Calculated properties

- LaAg2 (Imma), r2SCAN structure, axes a < b < c: r²SCAN + spin-orbit coupling + Boltzmann transport with a constant relaxation time (remark: the same calculation in r2SCAN missed its lab check on Hall coefficients for a constant mean free path; a component's sign depends on the scattering that is assumed) initial slope dρ_H/dB of the ordinary Hall resistivity for B ∥ a at 295 K (negative if electron-like) -2.53 ×10⁻¹⁰ m³/C, normal Hall coefficient at 295 K (low field along b, negative for n-type conduction) -0.334 ×10⁻¹⁰ m³/C, RH (ordinary, B → 0, B ∥ c, T = 295 K, negative if electron-like) 0.361 ×10⁻¹⁰ m³/C, directionally averaged low-field Hall coefficient R0 at T = 295 K -0.834 ×10⁻¹⁰ m³/C
- amorphous Si3N4 surface with 4.3 NH2 nm⁻² and 4.3 NH nm⁻², inhibitor layer of benzoic acid (bound by PhCOOH + NH2* → C7H5O2* + NH3), 1.16 nm² cell: HSE06-D3(BJ)//r²SCAN+rVV10 (remark: r2SCAN+rVV10 missed its lab check on layers' densities and losses; one patch of a glass that a learned potential made; the slab has a lower form) reaction energy per added molecule from 0 to 0.9 per nm² -0.96 eV, reaction energy per added molecule from 0.9 to 1.7 per nm² -0.82 eV, reaction energy per added molecule from 1.7 to 2.6 per nm² -0.82 eV, reaction energy per added molecule from 2.6 to 3.4 per nm² -0.80 eV, reaction energy per added molecule from 3.4 to 4.3 per nm² -0.56 eV
- Cu adsorbed on free-standing single-layer 2H-MoTe2: dielectric-dependent range-separated hybrid r²SCAN (remark: the defect holds the carrier little better than the perfect sheet does; the same atoms are lower as another defect; such values missed their lab check) (-/0) charge transition level above the VBM 1.72 eV, (-/0) charge transition level below the CBM 0.18 eV, defect level ε(0/-1) with respect to the vacuum level -3.68 eV
- InGaZnO4 in the amorphous phase, In atom (bonded to 5 O; to 6 O without the defect; 3.60 Å from the defect) at an O vacancy (charge +2; the missing O was bonded to 2 In and 2 Zn; nearest metals Zn at 2.2 Å, In at 2.4 Å, In at 2.4 Å, Ga at 3.0 Å and Zn at 3.5 Å): DFT (r2SCAN) (remark: such values missed their lab check, which had only other elements; a learned potential made the glass; includes a lasting rearrangement of the glass) ¹¹⁵In nuclear quadrupole coupling constant (C_Q) 238 MHz, EFG tensor asymmetry 0.41